Computed values

At the r2SCAN+U level, Ba2MnO8P2 (P21/c) (at 300 K) shows a 50% thermal conductivity accumulation frequency of 40 cm⁻¹ and a 90% thermal conductivity accumulation frequency of 163 cm⁻¹. According to DFT-r2SCAN, Be2(BO3)F (R-3c) (at 300 K) has a 50% thermal conductivity accumulation frequency of 192 cm⁻¹ and a 90% thermal conductivity accumulation frequency of 549 cm⁻¹. According to DFT-r2SCAN, Rh2(SO4)3 (R-3) (at 300 K) has a 50% thermal conductivity accumulation frequency of 54 cm⁻¹ and a 90% thermal conductivity accumulation frequency of 182 cm⁻¹. According to r2SCAN+rVV10, KAlH4P4O14 (P-1) (at 300 K) has a 90% thermal conductivity accumulation frequency of 260 cm⁻¹. According to DFT-r2SCAN, lanthanum tetraphosphate (La2P4O13) (C2/c) (at 300 K) has a 50% thermal conductivity accumulation frequency of 50 cm⁻¹. According to DFT-r2SCAN, CaHf4(PO4)6 (R-3) (at 300 K) has a 50% thermal conductivity accumulation frequency of 49 cm⁻¹ and a 90% thermal conductivity accumulation frequency of 156 cm⁻¹. At the DFT-r2SCAN level, orthorhombic barium metasilicate (at 300 K) shows a 50% thermal conductivity accumulation frequency of 119 cm⁻¹. According to DFT-r2SCAN, Cu3GeO10P2 (P21/m) (at 600 K) has a 50% thermal conductivity accumulation frequency of 60 cm⁻¹ and a 90% thermal conductivity accumulation frequency of 240 cm⁻¹. According to DFT-r2SCAN, silver(II) sulphate (AgSO4) (P-1) (at 300 K) has a 90% thermal conductivity accumulation frequency of 186 cm⁻¹. At the DFT-r2SCAN level, B6Na2O11Zn (C2/c) (at 300 K) shows a 50% thermal conductivity accumulation frequency of 91 cm⁻¹ and a 90% thermal conductivity accumulation frequency of 634 cm⁻¹. At the DFT-r2SCAN level, CaMoN3 (C2/m) (at 600 K) shows a 50% thermal conductivity accumulation frequency of 82 cm⁻¹ and a 90% thermal conductivity accumulation frequency of 327 cm⁻¹. According to DFT-r2SCAN, Ba2CaN4W (Fddd) (at 300 K) has a 50% thermal conductivity accumulation frequency of 55 cm⁻¹. At the DFT-r2SCAN level, skutterudite iridium triphosphide (Im-3) (at 300 K) shows a 50% thermal conductivity accumulation frequency of 60 cm⁻¹ and a 90% thermal conductivity accumulation frequency of 132 cm⁻¹. According to r2SCAN+rVV10, CsO2PS (P-1) (at 300 K) has a 90% thermal conductivity accumulation frequency of 284 cm⁻¹. According to DFT-r2SCAN, SrAl2O(BO3)2 (R-3c) (at 300 K) has a 50% thermal conductivity accumulation frequency of 83 cm⁻¹ and a 90% thermal conductivity accumulation frequency of 292 cm⁻¹. At the DFT-r2SCAN level, calcium thiocyanate (Ca(SCN)2) (C2/c) (at 300 K) shows a 50% thermal conductivity accumulation frequency of 60 cm⁻¹. At the r2SCAN+U level, GeO4V (I-4) (at 600 K) shows a 50% thermal conductivity accumulation frequency of 66 cm⁻¹ and a 90% thermal conductivity accumulation frequency of 230 cm⁻¹. At the r2SCAN+U level, Fr2O12SrV4 (P4/mmm) (at 300 K) shows a 50% thermal conductivity accumulation frequency of 94 cm⁻¹ and a 90% thermal conductivity accumulation frequency of 826 cm⁻¹. According to r2SCAN+rVV10, Cs2UO2Br4 (P21/c) (at 300 K) has a 90% thermal conductivity accumulation frequency of 77 cm⁻¹. According to r2SCAN+U, CaO12P4V (C2/c) (at 300 K) has a 50% thermal conductivity accumulation frequency of 51 cm⁻¹ and a 90% thermal conductivity accumulation frequency of 221 cm⁻¹. At the DFT-r2SCAN level, Cu3O6V (Cmc21) (at 300 K) shows a 90% thermal conductivity accumulation frequency of 256 cm⁻¹. At the DFT-r2SCAN level, CoSb3 (Im-3) (at 600 K) shows a 50% thermal conductivity accumulation frequency of 45 cm⁻¹ and a 90% thermal conductivity accumulation frequency of 96 cm⁻¹. According to DFT-r2SCAN, anhydrite (anhydrous calcium sulfate) (Cmcm) (at 600 K) has a 50% thermal conductivity accumulation frequency of 90 cm⁻¹. According to DFT-r2SCAN, SrB5O7F3 (Cmc21) (at 600 K) has a 50% thermal conductivity accumulation frequency of 81 cm⁻¹.